Simulation summary

When gaseous OsOCl2⁻ (doublet, anion of: dichlorooxoosmium) is calculated with B2GP-PLYP-D3(BJ)//ωB97X-D3(BJ), the Eel(quartet) − Eel(doublet) is 0.46 eV. When gaseous Ta(NEtMe)2 (name: bis(ethylmethylamido)tantalum) is calculated with B2GP-PLYP-D3(BJ)//ωB97X-D3(BJ), the Eel(quartet) − Eel(doublet) is 0.36 eV.